1. Ca-Pt-Ga compound CaPtGa₂ (Cmcm, #63): PET-OMAD-S (machine-learned potential) E_f -0.80 eV atom⁻¹
2. Mg-Y-Sn compound MgY₂Sn₉ (P4/mmm, #123), V_Y×, pure-element reservoirs, 24-atom supercell: r²SCAN E_f 2.14 eV
3. α-NaHg: PBEsol E_f -0.25 eV atom⁻¹ [experiment: formation enthalpy = -45.2 kJ/mol (298 K)]
4. ordered Mg₀.₇₅Zn₀.₂₅Au (P4/mmm, #123), (110) facet, 4.6 Å thick layer: PBEsol surface energy γ 0.93 J m⁻²
5. KPbF₂Br (Cmcm, #63), (100) facet, 8.9 Å thick layer: PBEsol surface energy γ 0.31 J m⁻²
6. In₅GaAl₂As₈ (indium gallium aluminum arsenide) (Amm2, #38): PBEsol mixing enthalpy with respect to I4̄2m In₃AlAs₄ and I4̄2m Ga₃AlAs₄ 9.800 meV/atom
7. InAlGaP₃ (indium aluminum gallium phosphide) (Cm, #8): PBEsol (remark: doubtful) effective mass of electrons 0.23 mₑ
8. HfTi₃Bi₂P₂ (hafnium titanium bismuth phosphide) (P3m1, #156), (112̄0) facet, 9.2 Å thick layer: HSE06 density of electronic states g(E) within roughly 0.2 eV on either side of the Fermi level 0.284 states/eV per atom
9. Zr-Co-Zn compound ZrCo₂Zn (P4/mmm, #123): r²SCAN+rVV10 density of electronic states g(E) within roughly 0.4 eV on either side of the Fermi level 0.301 states/eV per atom
10. W₃Mo₂Ge₂Si₈ (C2/m, #12), Zn_Ge, substituted fraction x = 1/6: r²SCAN unit-cell edge length a 7.912 Å, b-axis lattice constant 4.561 Å, unit cell dimension c 12.06 Å, mean distance between the dopant and its 10 nearest neighbours 2.638 Å, relative change in volume per atom -0.080 %
11. L21 MnCo₂Ge, Cr_Mn, doped with 12.5% chromium: PBEsol density of electronic states g(E) within roughly 0.4 eV on either side of the Fermi level 0.449 states/eV per atom, spin polarization near the Fermi level 63.29 %, total spin magnetic moment of the cell 39 Bohr magnetons, largest atomic spin magnetic moment 2.996 Bohr magnetons
12. Mg-Rh-Bi compound Mg₆RhBi₂ (P6̄2m, #189), (101̄0) facet, 7.0 Å thick layer: r²SCAN (remark: doubtful) work function Φ 3.76 eV
13. CdHgZn₂Te₄ (cadmium mercury zinc telluride) (Cm, #8), (010) facet, 8.8 Å thick layer: HSE12 ionization potential (IP) 5.89 eV
14. CeAg₂In Heusler compound: PBEsol unit-cell edge length a 7.003 Å [experiment: a = 7.108 Å (L21 type (Heusler))]
15. Ba₂HfS₄ (barium hafnium sulfide) (P2₁/m, #11), Cl_S (site 1 of 3), substituted fraction x = 1/16: r²SCAN unit-cell edge length a 7.291 Å, b-axis lattice constant 7.048 Å, unit cell dimension c 8.764 Å, average distance from the dopant atom to the nearest neighboring atom 2.466 Å, relative change in volume per atom -0.296 %
16. Sc₄ZrN₄ (scandium zirconium nitride) (I4/m, #87): PET-MAD-S 1.6 (machine-learned potential) E_f -1.96 eV atom⁻¹
17. PdAl₄Si (palladium aluminum silicide) (I4₁/amd, #141): TM density of electronic states g(E) within roughly 0.4 eV on either side of the Fermi level 0.283 states/eV per atom
18. Ti-Pd compound Ti₃Pd₅ (P4/mmm, #123), Mg_Pd (next to 5 Pd and 5 Ti), substituted fraction x = 1/20: r²SCAN substitution energy 0.59 eV
19. Na₄InRh₃Se₈ (sodium indium rhodium selenide) (R3̄m, #166): TPSS effective mass of electrons 0.32 mₑ
20. Mg₂Pt₄AlSi₃ (magnesium platinum aluminum silicide) (P4̄m2, #115), Al_Mg×, periodic cell with 40 atoms: PBEsol density of electronic states g(E) within roughly 0.4 eV on either side of the Fermi level 0.395 states/eV per atom
21. CrAs₂ (chromium arsenide) (Pnn2, #34), Cuᵢ×, arsenic-rich, 36 atoms/cell: HSE06 (remark: doubtful: it includes the strain energy of another functional's geometry) E_f 2.66 eV
22. LaFeCN (P4/nmm, #129), (100) facet, 7.2 Å thick layer: r²SCAN+rVV10 density of electronic states g(E) within roughly 0.2 eV on either side of the Fermi level 0.495 states/eV per atom
23. Ru-Ni compound RuNi₅ (Pmmn, #59), (010) facet, 7.5 Å thick layer: HSE06 work function Φ 4.32 eV
24. D03 Fe₃Ga (Fm3̄m, #225), Hg_Ga, doped with 25% mercury: HISS (remark: doubtful: the run may have ended in a false, metastable or unconverged electronic or spin state) total spin magnetic moment of the cell 34.95 Bohr magnetons, largest atomic spin magnetic moment 3.167 Bohr magnetons